First-principles data

When HfSnGe₂O₈ in Imm2 is calculated with DFT-PBEsol, the transverse sound velocity v_t of the polycrystalline aggregate is 3.683 km s⁻¹ and the θ_D from the mean sound velocity is 551.5 K.
We ran SevenNet-0+D3(BJ) (machine-learned potential) on PbCd₃Se₂S₂ in C2 and found that its transverse sound velocity v_t of the polycrystalline aggregate is 1.162 km s⁻¹ and its θ_D from the mean sound velocity is 127.8 K.
We ran DFT-PBEsol on LaVO4 in I41/a (started as C2/c) and found that its transverse sound velocity v_t of the polycrystalline aggregate is 2.978 km s⁻¹ and its θ_D from the mean sound velocity is 421.6 K.
When Cs4Cu4TeSe3 in Cm is calculated with DFT-PBEsol, the transverse sound velocity v_t of the polycrystalline aggregate is 1.154 km s⁻¹ and the θ_D from the mean sound velocity is 116.1 K.
When Ga₂Al₄P₃As₃ in P3m1 is calculated with DFT-PBEsol, the transverse sound velocity v_t of the polycrystalline aggregate is 3.428 km s⁻¹ and the θ_D from the mean sound velocity is 408.2 K.
When Cd₃AsBr₂Cl in Pm is calculated with DFT-PBEsol, the transverse sound velocity v_t of the polycrystalline aggregate is 1.194 km s⁻¹ and the θ_D from the mean sound velocity is 123.3 K.
We ran DFT-PBEsol on GdSc₄ in I4/mmm (remark: not the ground state) and found that its transverse sound velocity v_t of the polycrystalline aggregate is 2.283 km s⁻¹ and its θ_D from the mean sound velocity is 260.1 K.
We ran SevenNet-0 (machine-learned potential) on Co₄MnNi₃B₄ in Amm2 and found that its transverse sound velocity v_t of the polycrystalline aggregate is 3.273 km s⁻¹ and its θ_D from the mean sound velocity is 528.5 K.
We ran DFT-PBEsol on TiZrGe in Pmm2 and found that its transverse sound velocity v_t of the polycrystalline aggregate is 2.891 km s⁻¹ and its θ_D from the mean sound velocity is 368.7 K.
We ran SevenNet-l3i5 (machine-learned potential) on TiNb3B4 in Cm and found that its transverse sound velocity v_t of the polycrystalline aggregate is 4.498 km s⁻¹ and its θ_D from the mean sound velocity is 661.9 K.
When Ti₄Ir₃PtGe₄ in P-43m is calculated with PET-OMAD-S (machine-learned potential), the transverse sound velocity v_t of the polycrystalline aggregate is 1.737 km s⁻¹ and the θ_D from the mean sound velocity is 227.4 K.
When W₂SeO₅ in I4/mmm is calculated with DFT-HSE06, the transverse sound velocity v_t of the polycrystalline aggregate is 3.851 km s⁻¹ and the θ_D from the mean sound velocity is 513.2 K.